Simulation summary

[r²SCAN molecular dynamics] hydroxylated monoclinic HfO2(-111), with 2.3 terminal OH and 2.3 bridging OH per nm², then modified (OH replaced by F: 3.1 per nm²), recoil ejection of HfF from the surface, kick along the outward normal to the group HfF as a whole with ligands that it shared with its neighbours, which has 6 Hf-O and 1 F-Hf bonds to the surface and whose Hf lies 2.01 Å below the highest atom, 1.31 nm² cell at 0 K, one trajectory after a recoil of 20.18 eV, the departing fragment being the kicked atoms with any ligands that hung on them, less any that have broken away (remark: may be off, as the trajectory didn't conserve energy well): peak binding force on the escaping fragment = 8.09 eV/Å, rise of the departing fragment at the peak restoring force = 0.76 Å
[r²SCAN molecular dynamics] a-InGaZnO4 with OH (reconstructed) + 5.2 HF nm⁻², recoil ejection of Zn(OH2) from the surface, single-trajectory MD, 14.45 eV recoil of the whole Zn(OH2) group along the outward surface normal, 2 Zn-O and 2 Zn-F bonds to the surface, Zn 2.09 Å below the highest atom, 1.16 nm² cell, 0 K, departing fragment including ligands taken along by the kicked atoms and excluding any that broke off (remark: may be off, as the trajectory didn't conserve energy well; a learned potential made the glass): peak binding force on the escaping fragment = 5.57 eV/Å, rise of the departing fragment at the peak restoring force = 2.21 Å
[r²SCAN molecular dynamics] (10-10) surface of β-phase Si3N4, originally clean, then O-substituted (2 N replaced by 3 O, 6.0 per nm²), recoil ejection of SiO3 from the surface, kick along the outward normal to the group SiO3 as a whole with ligands that it shared with its neighbours, which has 1 Si-O and 3 O-Si bonds to the surface and whose Si lies 2.42 Å below the highest atom, 1.32 nm² cell at 0 K, one trajectory after a recoil of 29.67 eV, the departing fragment being the kicked atoms with any ligands that hung on them, less any that have broken away: peak binding force on the escaping fragment = 11.97 eV/Å, rise of the departing fragment at the peak restoring force = 0.62 Å